First-principles data

At the r²SCAN level, Bi2B8O15 [P-1] shows a hole Frohlich coupling of 5.92 and a mean longitudinal polar phonon of 61 meV.

At the r2SCAN+rVV10 and r2SCAN level, SnGe3Se4 [Pm, monoclinic] shows a hole Frohlich coupling of 0.504, a hole polaron binding of 12 meV, a hole polaron mass of 0.47 m_e and a mean longitudinal polar phonon of 23 meV.

At the r2SCAN+rVV10 and r2SCAN level, chalcopyrite ZnSiSb2 shows a hole Frohlich coupling of 0.034, a hole polaron binding of 0.93 meV and a mean longitudinal polar phonon of 27 meV.

At the r²SCAN level, Cs3CdH5 [I4/mcm, tetragonal] shows a hole Frohlich coupling of 3.50, a hole polaron binding of 191 meV, a hole polaron mass of 1.9 m_e and a mean longitudinal polar phonon of 52 meV.

According to r²SCAN, scandium dihydrogen phosphate (Sc(H2PO4)3) [R3c, rhombohedral] has a hole Frohlich coupling of 9.16 and a mean longitudinal polar phonon of 73 meV.

According to r2SCAN+rVV10 and r2SCAN, yttrium sesquitelluride (Y2Te3) [Fddd, orthorhombic] has a hole Frohlich coupling of 0.941, a hole polaron binding of 22 meV, a hole polaron mass of 0.52 m_e and a mean longitudinal polar phonon of 23 meV.

According to r2SCAN+rVV10 and r2SCAN, CH3LaO7S [P43, tetragonal] has a hole Frohlich coupling of 9.09 and a mean longitudinal polar phonon of 49 meV.

At the r²SCAN level, lanthanum dimolybdate (La2Mo2O9) [P1, triclinic] shows a hole Frohlich coupling of 9.28 and a mean longitudinal polar phonon of 50 meV.